{"compound": "W2MoO9 (tungsten molybdenum oxide)", "space_group": "Cmmm", "system": "(001)-plane biaxial strain: +2%", "method": "HSE06@PBE", "calculated lowest direct bandgap [eV]": 2.443}
{"compound": "Ag4Bi4Se7S", "space_group": "R3m", "method": "GGA-PBE", "calculated bandgap energy [eV]": 0.15}
{"compound": "Sr2HfTiO6", "space_group": "P4/mmm", "system": "at 6 GPa", "method": "GGA-PBEsol", "V/N [A^3/atom]": 12.4}
{"compound": "MgPb2S2Se", "space_group": "P3m1", "method": "GGA-PBEsol", "ΔEf [eV atom⁻¹]": -0.78}
{"compound": "PTaF8", "space_group": "Cmmm", "system": "on the lattice of AsTaF8", "method": "GGA-PBE", "calculated bandgap energy [eV]": 2.45}
{"compound": "Ru4GeSi3", "space_group": "Pm", "method": "SevenNet-l3i5 (machine-learned potential)", "bulk modulus [GPa]": 205}
{"compound": "LiInO2 (lithium indium oxide)", "space_group": "I4_1/amd", "system": "(001)-plane biaxial strain: -2.4%", "method": "PBE+D3", "lowest zone-center optical phonon frequency (negative if imaginary) [cm⁻¹]": 120.9}
{"compound": "Mg2PdAg intermetallic", "space_group": "P4/mmm", "system": "(110)-plane biaxial strain: +2.4%", "method": "PET-OMat-S (machine-learned potential)", "E_strain [meV per atom]": 7.337, "average in-plane stress (tensile positive) [GPa]": 2.675}
{"compound": "InSbSeTe2", "system": "nanosheet", "method": "HSE03", "remark": "doubtful: the step to a band edge, which was taken from another method's bands, may not hold here", "calculated bandgap energy [eV]": 0.99}
{"compound": "ordered Sn0.5Ge1.5SiN4", "space_group": "Pm", "system": "+6.75% [001]/[010] shear strain", "method": "SevenNet-0 (machine-learned potential)", "E_strain [meV per atom]": 10.53, "shear stress τ [GPa]": 3.926}
{"compound": "Ga2NP", "space_group": "P3m1", "system": "cell parameters taken from Al2NP", "method": "WC", "calculated bandgap energy [eV]": 0.00}
{"compound": "TaMoSe4", "space_group": "Cm", "system": "+2% biaxial strain in the (100) plane", "method": "optB88-vdW", "D(E) averaged from about 0.2 eV below to about 0.2 eV above EF [states/eV per atom]": 0.524}
{"compound": "YHfFe4 intermetallic", "space_group": "F-43m", "method": "PET-OMat-S (machine-learned potential)", "Voigt–Reuss–Hill shear modulus [GPa]": 52.15, "isotropic Young's modulus in the Voigt–Reuss–Hill (VRH) scheme [GPa]": 131.2, "C11 [GPa]": 151.2, "C12 [GPa]": 59.99, "C44 [GPa]": 57.05, "ν_VRH": 0.258}
{"compound": "CMoNbSi", "space_group": "Pmm2", "method": "GGA-PBEsol", "ΔEf [eV atom⁻¹]": -0.15}
{"compound": "HfTiNbN3 (hafnium titanium niobium nitride)", "space_group": "P3m1", "method": "PET-MAD-S 1.6 (machine-learned potential)", "ΔEf [eV atom⁻¹]": -1.69}
{"compound": "ordered Zr0.8Ti0.2O2", "space_group": "Immm", "method": "GGA-PBEsol", "ΔEf [eV atom⁻¹]": -3.34}
{"compound": "NaCl-type InP", "method": "LDA", "D(E) averaged from about 0.2 eV below to about 0.2 eV above EF [states/eV per atom]": 0.521, "average Fermi velocity [10⁵ m/s]": 7.792}
{"compound": "Li3Fe3PdO8 (lithium iron palladium oxide)", "space_group": "R-3m", "system": "(0001)-plane biaxial strain: +0.8%", "method": "r²SCAN", "largest atomic spin magnetic moment [Bohr magnetons]": 4.117, "E_strain [meV per atom]": 1.136, "average in-plane stress (tensile positive) [GPa]": 2.631}
{"compound": "V2WN3", "space_group": "P-62c", "method": "r²SCAN", "V/N [A^3/atom]": 9.1}
{"compound": "CuCd", "space_group": "Pm-3m", "method": "optB88-vdW", "V/N [A^3/atom]": 16.3}
{"compound": "ordered Cd0.25Zn0.75O", "space_group": "P3m1", "system": "(0001)-plane biaxial strain: -1.5%", "method": "GGA-PBEsol", "E_strain [meV per atom]": 3.644, "average in-plane stress (tensile positive) [GPa]": -2.672}
{"compound": "Li6O2ClBr", "space_group": "P4/mmm", "method": "LDA", "remark": "doubtful", "conduction-band effective mass [m0]": 0.41}
{"compound": "AgCuAl2S4 (silver copper aluminum sulfide)", "space_group": "I-4", "method": "MACE-MPA-0 (machine-learned potential)", "bulk modulus [GPa]": 67}
{"compound": "ordered YSc1.5Al0.5N3", "space_group": "Cm", "method": "GGA-PBE", "V/N [A^3/atom]": 12.2}